Computed values

Task: estimate the r2SCAN+U result for Cr1 In2 O6 V1 in #146.
Answer: ρ 6.37 g cm⁻³ and signed distance to the hull of all other phases (positive above) 44 meV atom⁻¹

Q: What does DD-r2SCANH with spin-orbit coupling give for O3 Te1 in #227?
A: The difference between the lowest direct and fundamental band gaps (E_dir − Eg) in DD-r2SCANH is 0.36 eV.

Q: What does DFT-r2SCAN give for In1 Ni1 Y1 in #189?
A: The energy width of the hyperbolic regime is 0.00 eV, the −Re(ε)/Im(ε) at a wavelength of 633 nm is 0.00 and the mean interband contribution to Im ε between 800 and 2500 nm is 27.2.

Q: What does DFT-r2SCAN give for orthorhombic Sr2Si?
A: The high-frequency relative permittivity is 12.46.